Simulation summary

Calculations on In$_{3}$PAs$_{2}$ (Pm) (Pm-ordered, unlike-pair fraction 50%) with PBEsol yield an E − E(Pm order, 44% unlike pairs) of 0.794 meV/atom.